[HSE06] Al4CoCu2 (C2/m): DOS within ~0.2 eV of E_F = 0.316 states/eV per atom
[r²SCAN] Zr2PdSi2 (P4/mbm) (remark: doubtful: the average over energy may be far from the value at the Fermi level itself, and can even change the other way): DOS within ~0.2 eV of E_F = 0.369 states/eV per atom
[BEEF-vdW] CuPdZr2 (P4/mmm): DOS within ~0.2 eV of E_F = 1.163 states/eV per atom, average electron speed at the Fermi level = 3.124 10⁵ m/s
[HSE06] Ca6OY2 (Fm-3m): DOS within ~0.2 eV of E_F = 0.829 states/eV per atom
[rVV10] Se2Te4Ti2Zr (P3m1), (0001) plane strained biaxially by +1.6%, remaining dimensions unchanged: DOS within ~0.2 eV of E_F = 0.743 states/eV per atom, ΔE vs. the undeformed cell = 4.783 meV/atom, mean in-plane stress σ_∥ (positive = tensile) = 1.597 GPa
[r²SCAN+rVV10] Ge3S2Te4 (P3m1), at 4 GPa: DOS within ~0.2 eV of E_F = 0.542 states/eV per atom
[r²SCAN] AlIr3 (I4/mcm), (001) biaxial strain, ε = -1%: DOS within ~0.2 eV of E_F = 0.645 states/eV per atom, ΔE vs. the undeformed cell = 4.305 meV/atom, mean in-plane stress σ_∥ (positive = tensile) = -5.262 GPa
[r²SCAN] Ge4Ru3 (R-3m) (remark: doubtful: the average over energy may be far from the value at the Fermi level itself, and can even change the other way): DOS within ~0.2 eV of E_F = 0.483 states/eV per atom